Simulation summary

Electron carriers in monoclinic MgTiSiO5 in Cc, monoclinic was studied in HSE06 + spin-orbit coupling, where its thermopower at 900 K for a doping level of 1e+18 cm⁻³ equals -822 μV/K, its thermopower at 900 K for a doping level of 1e+19 cm⁻³ equals -623 μV/K, its thermopower at 900 K for a doping level of 1e+20 cm⁻³ equals -425 μV/K and its thermopower at 900 K for a doping level of 1e+21 cm⁻³ equals -230 μV/K.

P-type conduction in trigonal zinc sulfide (ZnS) in P3m1, trigonal was studied in HSE06 + spin-orbit coupling, where its thermopower at 900 K for a doping level of 1e+18 cm⁻³ equals 720 μV/K, its thermopower at 900 K for a doping level of 1e+19 cm⁻³ equals 521 μV/K, its thermopower at 900 K for a doping level of 1e+20 cm⁻³ equals 326 μV/K and its thermopower at 900 K for a doping level of 1e+21 cm⁻³ equals 150 μV/K.

P-type conduction in SrC2-II in C2/c, monoclinic was studied in HSE06 + spin-orbit coupling, where its thermopower at 900 K for a doping level of 1e+18 cm⁻³ equals 874 μV/K, its thermopower at 900 K for a doping level of 1e+19 cm⁻³ equals 675 μV/K, its thermopower at 900 K for a doping level of 1e+20 cm⁻³ equals 477 μV/K and its thermopower at 900 K for a doping level of 1e+21 cm⁻³ equals 279 μV/K.

P-type conduction in orthorhombic LaMgB3O7 in Cmme, orthorhombic was studied in HSE06 + spin-orbit coupling, where its thermopower at 900 K for a doping level of 1e+18 cm⁻³ equals 887 μV/K, its thermopower at 900 K for a doping level of 1e+19 cm⁻³ equals 689 μV/K, its thermopower at 900 K for a doping level of 1e+20 cm⁻³ equals 490 μV/K and its thermopower at 900 K for a doping level of 1e+21 cm⁻³ equals 295 μV/K.

Within HSE06 + spin-orbit coupling, holes in half-Heusler VCoSn in F-43m is found to have a thermopower at 900 K for a doping level of 1e+18 cm⁻³ of 699 μV/K, a thermopower at 900 K for a doping level of 1e+19 cm⁻³ of 701 μV/K, a thermopower at 900 K for a doping level of 1e+20 cm⁻³ of 506 μV/K and a thermopower at 900 K for a doping level of 1e+21 cm⁻³ of 310 μV/K.

Within r²SCAN + spin-orbit coupling, holes in TiP2 in Pnma (remark: The undoped crystal's own electrons and holes change the coefficient by 10 μV/K or more up to 10²¹ per cm³ at 300 K, up to 10²¹ at 600 K and up to 10²¹ at 900 K, and the second set's often at heavier doping and lower temperature too. Those values, of which some even have their sign reversed, hang on the overlap, and on giving electrons and holes the same relaxation time. r2SCAN can close a real gap) is found to have a thermopower at 900 K for a doping level of 1e+21 cm⁻³ of -11 μV/K.

Within HSE06 + spin-orbit coupling, p-type conduction in tetragonal BaInGeF in P4/nmm, tetragonal is found to have a thermopower at 900 K for a doping level of 1e+20 cm⁻³ of 16 μV/K.

Holes in AsTeSe3 in P21/m was studied in HSE06 + spin-orbit coupling, where its thermopower at 900 K for a doping level of 1e+18 cm⁻³ equals 6 μV/K and its thermopower at 900 K for a doping level of 1e+20 cm⁻³ equals 5 μV/K.

Within HSE06 + spin-orbit coupling, p-type conduction in rhombohedral Rb3(B12H12)Cl in R-3m, rhombohedral (remark: The holes are so heavy that they may hop rather than move in bands, which the calculation assumes) is found to have a thermopower at 900 K for a doping level of 1e+18 cm⁻³ of 838 μV/K, a thermopower at 900 K for a doping level of 1e+19 cm⁻³ of 639 μV/K, a thermopower at 900 K for a doping level of 1e+20 cm⁻³ of 441 μV/K and a thermopower at 900 K for a doping level of 1e+21 cm⁻³ of 242 μV/K.

P-type conduction in triclinic C6H8O4Zn in P-1, triclinic was studied in HSE06 + spin-orbit coupling (remark: The holes are so heavy that they may hop rather than move in bands, which the calculation assumes), where its thermopower at 900 K for a doping level of 1e+18 cm⁻³ equals 779 μV/K, its thermopower at 900 K for a doping level of 1e+19 cm⁻³ equals 580 μV/K, its thermopower at 900 K for a doping level of 1e+20 cm⁻³ equals 382 μV/K and its thermopower at 900 K for a doping level of 1e+21 cm⁻³ equals 188 μV/K.

Within r²SCAN + spin-orbit coupling, p-type conduction in triclinic barium vanadium nitride (Ba4VN4) in P-1, triclinic (remark: The undoped crystal's own electrons and holes change the coefficient by 10 μV/K or more up to 10¹⁹ per cm³ at 300 K, up to 10²⁰ at 600 K and up to 10²⁰ at 900 K, and the second set's often at heavier doping and lower temperature too. Those values, of which some even have their sign reversed, hang on the gap, and on giving electrons and holes the same relaxation time. r2SCAN usually makes a gap too narrow. HSE06 gives these bands a gap of 0.36 eV) is found to have a thermopower at 900 K for a doping level of 1e+18 cm⁻³ of -11 μV/K and a thermopower at 900 K for a doping level of 1e+19 cm⁻³ of -5 μV/K.

Electron carriers in monoclinic Bi3AsSe3 in P2_1/m, monoclinic was studied in HSE06 + spin-orbit coupling, where its thermopower at 900 K for a doping level of 1e+18 cm⁻³ equals -47 μV/K.

Within HSE06 + spin-orbit coupling, p-type conduction in rhombohedral cadmium oxide (CdO) in R3m, rhombohedral is found to have a thermopower at 900 K for a doping level of 1e+18 cm⁻³ of 663 μV/K, a thermopower at 900 K for a doping level of 1e+19 cm⁻³ of 588 μV/K, a thermopower at 900 K for a doping level of 1e+20 cm⁻³ of 393 μV/K and a thermopower at 900 K for a doping level of 1e+21 cm⁻³ of 206 μV/K.

P-type conduction in trigonal Ge2As2Se5 in P-3m1, trigonal was studied in r²SCAN + spin-orbit coupling (remark: The undoped crystal's own electrons and holes change the coefficient by 10 μV/K or more up to 10¹⁹ per cm³ at 600 K and up to 10¹⁹ at 900 K, and the second set's often at heavier doping and lower temperature too. Those values hang on the gap, and on giving electrons and holes the same relaxation time. r2SCAN usually makes a gap too narrow. HSE06 gives these bands a gap of 0.70 eV), where its thermopower at 900 K for a doping level of 1e+18 cm⁻³ equals 20 μV/K.

Within HSE06 + spin-orbit coupling, electron carriers in monoclinic Sc2GeO5 in C2/c, monoclinic is found to have a thermopower at 900 K for a doping level of 1e+21 cm⁻³ of -86 μV/K.

Electron carriers in hexagonal zirconium selenide (ZrSe2) in P6_3mc, hexagonal was studied in r²SCAN + spin-orbit coupling (remark: The undoped crystal's own electrons and holes change the coefficient by 10 μV/K or more up to 10¹⁸ per cm³ at 600 K and up to 10¹⁹ at 900 K, and the second set's often at heavier doping and lower temperature too. Those values hang on the gap, and on giving electrons and holes the same relaxation time. r2SCAN usually makes a gap too narrow. HSE06 gives these bands a gap of 0.92 eV), where its thermopower at 900 K for a doping level of 1e+18 cm⁻³ equals -49 μV/K.

Within HSE06 + spin-orbit coupling, holes in BaSrOTe in P4/nmm is found to have a thermopower at 900 K for a doping level of 1e+18 cm⁻³ of 716 μV/K, a thermopower at 900 K for a doping level of 1e+19 cm⁻³ of 517 μV/K, a thermopower at 900 K for a doping level of 1e+20 cm⁻³ of 322 μV/K and a thermopower at 900 K for a doping level of 1e+21 cm⁻³ of 147 μV/K.

Electron carriers in rhombohedral Bi2Ge3Te6 in R-3m, rhombohedral was studied in r²SCAN + spin-orbit coupling (remark: The undoped crystal's own electrons and holes change the coefficient by 10 μV/K or more up to 10¹⁹ per cm³ at 300 K, up to 10¹⁹ at 600 K and up to 10²⁰ at 900 K, and the second set's often at heavier doping and lower temperature too. Those values, of which some even have their sign reversed, hang on the gap, and on giving electrons and holes the same relaxation time. r2SCAN usually makes a gap too narrow. HSE06 gives these bands a gap of 0.19 eV), where its thermopower at 900 K for a doping level of 1e+18 cm⁻³ equals 105 μV/K and its thermopower at 900 K for a doping level of 1e+19 cm⁻³ equals 84 μV/K.

Within r²SCAN + spin-orbit coupling, holes in Sn3As2Te2S4 in R-3m (remark: The undoped crystal's own electrons and holes change the coefficient by 10 μV/K or more up to 10¹⁸ per cm³ at 300 K, up to 10¹⁹ at 600 K and up to 10²⁰ at 900 K, and the second set's often at heavier doping and lower temperature too. Those values hang on the gap, and on giving electrons and holes the same relaxation time. r2SCAN usually makes a gap too narrow. HSE06 gives these bands a gap of 0.18 eV) is found to have a thermopower at 900 K for a doping level of 1e+21 cm⁻³ of 95 μV/K.

Electron carriers in 51R-SiC was studied in r²SCAN + spin-orbit coupling, where its thermopower at 900 K for a doping level of 1e+18 cm⁻³ equals -666 μV/K, its thermopower at 900 K for a doping level of 1e+19 cm⁻³ equals -468 μV/K, its thermopower at 900 K for a doping level of 1e+20 cm⁻³ equals -273 μV/K and its thermopower at 900 K for a doping level of 1e+21 cm⁻³ equals -100 μV/K.

Electron carriers in tetragonal Ba5Sb2OSe in P4/mmm, tetragonal was studied in HSE06 + spin-orbit coupling, where its thermopower at 900 K for a doping level of 1e+18 cm⁻³ equals -500 μV/K, its thermopower at 900 K for a doping level of 1e+19 cm⁻³ equals -316 μV/K, its thermopower at 900 K for a doping level of 1e+20 cm⁻³ equals -157 μV/K and its thermopower at 900 K for a doping level of 1e+21 cm⁻³ equals -100 μV/K.

Within HSE06 + spin-orbit coupling, electron carriers in monoclinic scandium aluminum oxide (ScAlO3) in P2_1/m, monoclinic is found to have a thermopower at 900 K for a doping level of 1e+18 cm⁻³ of -777 μV/K, a thermopower at 900 K for a doping level of 1e+19 cm⁻³ of -578 μV/K, a thermopower at 900 K for a doping level of 1e+20 cm⁻³ of -381 μV/K and a thermopower at 900 K for a doping level of 1e+21 cm⁻³ of -192 μV/K.

Electron carriers in monoclinic BiTeSe3 in P2_1/m, monoclinic was studied in HSE06 + spin-orbit coupling, where its thermopower at 900 K for a doping level of 1e+18 cm⁻³ equals -2 μV/K, its thermopower at 900 K for a doping level of 1e+19 cm⁻³ equals -2 μV/K, its thermopower at 900 K for a doping level of 1e+20 cm⁻³ equals -2 μV/K and its thermopower at 900 K for a doping level of 1e+21 cm⁻³ equals -3 μV/K.

Holes in HfAl4C4 in P-3m1 was studied in r²SCAN + spin-orbit coupling (remark: The undoped crystal's own electrons and holes change the coefficient by 10 μV/K or more up to 10²¹ per cm³ at 300 K, up to 10²¹ at 600 K and up to 10²¹ at 900 K, and the second set's often at heavier doping and lower temperature too. Those values, of which some even have their sign reversed, hang on the overlap, and on giving electrons and holes the same relaxation time. r2SCAN can close a real gap), where its thermopower at 900 K for a doping level of 1e+18 cm⁻³ equals -1 μV/K and its thermopower at 900 K for a doping level of 1e+19 cm⁻³ equals -1 μV/K.